1. (110)-oriented orthorhombic In3Te surface in Pnma, 8.8 Å thick film: PBEsol (remark: doubtful) density of states within about 0.2 eV of the Fermi energy 0.245 states/eV per atom
2. cubic Ti4Co7Ge6 in Im-3m, substitutional Sb on the Ge site, x_Sb = 8.33%: r²SCAN+SOC density of states within about 0.4 eV of the Fermi energy 0.783 states/eV per atom
3. cubic Ti2CrIr in Fm-3m: PBEsol density of states within about 0.4 eV of the Fermi energy 0.882 states/eV per atom, spin polarization near the Fermi level -33.06 %, largest local spin magnetic moment μ_spin 0.743 μ_B, magnetocrystalline anisotropy per atom (positive favours an easy axis over an easy plane) 0.000 meV atom⁻¹, magnetocrystalline anisotropy energy density (positive for an easy axis) 0.000 MJ/m³, orbital magnetic moment of the most magnetic element 0.039 μ_B
4. (0001)-oriented rhombohedral Y2Pt6P surface in R-3m, 17.0 Å thick film: HSE03 WF 4.73 eV
5. tetragonal MgAgZn2 in I4/mmm, substitutional Au on the Zn site, site fraction 1/16: HSE12 density of states within about 0.4 eV of the Fermi energy 0.230 states/eV per atom
6. Ru3Co4Ge2Si2 in P3m1, neutral Si-on-Ru antisite (7-fold site), 33-atom cell: PBEsol density of states within about 0.4 eV of the Fermi energy 0.969 states/eV per atom, M_tot per cell 0.000 μ_B, largest local spin magnetic moment μ_spin 0.000 μ_B
7. monoclinic Rb2NbBr2I4 in C2/m: PET-MAD-S 1.6 (machine-learned potential) (remark: without LO-TO splitting) ω_max(Γ) 239 1/cm
8. tetragonal Co3Pt4Ni in I4/mmm: HISS (remark: doubtful: the run may have ended in a false, metastable or unconverged electronic or spin state) density of states within about 0.2 eV of the Fermi energy 0.297 states/eV per atom, spin polarization near the Fermi level -32.83 %, largest local spin magnetic moment μ_spin 2.502 μ_B
9. tetragonal ordered Ge0.125Si0.875 in P-4m2, substitutional Bi on the Ge site, site fraction 1/4: r²SCAN lattice parameter a 3.899 Å, unit cell dimension c 10.96 Å, average distance from the dopant site to its 4 nearest neighbors 2.635 Å, change in cell volume per atom 1.832 %
10. (110)-oriented orthorhombic LaInPo2 surface in Amm2, 9.7 Å thick film: HSE06 surface energy 0.37 J m⁻²
11. juangodoyite Na2CuC2O6 in P2_1/c: HSE06 calculated energy of the lowest unoccupied state relative to the highest occupied state 3.740 eV, largest local spin magnetic moment μ_spin 0.718 μ_B
12. monoclinic In5N4P in Cm: HSE06 density of states within about 0.4 eV of the Fermi energy 0.055 states/eV per atom